First-principles data

1. Ti-doped polar orthorhombic ZrO2 (Pca2₁) with Ti on 6.25% of cation sites, (111) film, -1% biaxial strain, Zr30Ti2O64 SQS cell, single domain, axis 1 = long axis, axis 3 ∥ P (fluorite reference): LDA (remark: not checked against measurements) elastic constant C44 87 GPa, elastic constant C55 96 GPa, elastic constant C66 135 GPa